DFT results

r²SCAN gives Pb4SSeTe2 (R3m) a ρ of 7.090 g/cc, a mean nearest-neighbour distance of 2.882 Å, an a of 5.361 Å, a lattice parameter c of 33.73 Å and an average distance from the Pb site to its 4 nearest neighbors of 3.043 Å.
r²SCAN predicts that SbPO4 (Cmcm) has a ρ of 4.323 g/cc, a mean nearest-neighbour distance of 1.641 Å, an a of 6.841 Å, a lattice parameter b of 6.598 Å, a lattice parameter c of 7.377 Å and an average distance from the Sb site to its 8 nearest neighbors of 2.474 Å. As measured, SbPO4 (P21/m) has a density of 4.45 g/cm³ (X-ray density).